According to r²SCAN+rVV10, one NH3 molecule in BSG (Si30B8O72, B:Si = 4:15) (energetically preferred site in one glass model, centered 2.08 Å from the nearest atom of the unperturbed network, closest approach N–B at 1.64 Å, guest at rest) (remark: the glass is a bond-switching model) has an atoms-in-molecules (AIM) net molecular charge of 0.07 e, a longest intramolecular bond length of 1.029 angstrom, a max. atomic displ. (host atoms) of 0.38 angstrom and a glass-network distortion energy ΔE_dist of 1.37 eV.
According to r²SCAN+rVV10, one triplet O2 molecule in amorphous HfAl2O5 (at one cell's lowest site, centred 2.04 Å from the nearest atom of the undisturbed glass, closest contact O to O 2.21 Å, at rest) (remark: a learned potential made the glass; bonds of the glass change; the search can miss sites where the gas takes an electron or reacts; the gas is partly an ion, which semilocal DFT favours; some of the gas's spin passes to the glass) has an atoms-in-molecules (AIM) net molecular charge of -0.40 e, a guest-to-free-molecule spin moment ratio of 0.80, a bond distance within the molecule of 1.249 angstrom, a max. atomic displ. (host atoms) of 0.66 angstrom and a glass-network distortion energy ΔE_dist of 0.72 eV.
According to r²SCAN+rVV10, one H2 molecule in amorphous Sc2O3 (at one cell's bottleneck, in a ring of 4 Sc and 4 O atoms, centred 1.71 Å from the nearest atom of the undisturbed glass, closest contact H to O 1.76 Å, at the transition state) (remark: a learned potential made the glass; for the intact gas, which may also react with the glass) has an atoms-in-molecules (AIM) net molecular charge of -0.06 e, a bond distance within the molecule of 0.756 angstrom, a max. atomic displ. (host atoms) of 0.41 angstrom and a glass-network distortion energy ΔE_dist of 0.48 eV.